According to r2SCAN, Cs1 I2 K5 O2 [P4/mmm] has an optical permittivity ε_opt of 3.04.